DFT results

crystal; symmetry; method; result
zirconium platinum germanide ZrPtGe; F-43m; DFT (PBEsol); "a 6.133 Å; ρ 10.33 g/cm³; mean nearest-neighbour distance 2.656 Å"
intermetallic NiCu2; Fm-3m; DFT-LDA; lowest optical phonon frequency at Γ (imaginary shown as negative) 195.4 cm^-1